compound & symmetry & theory & bulk modulus [GPa] \\
\hline
Sr2MgSe3 & P-3m1, No. 164 & PET-OMat-S (machine-learned potential) & 46 \\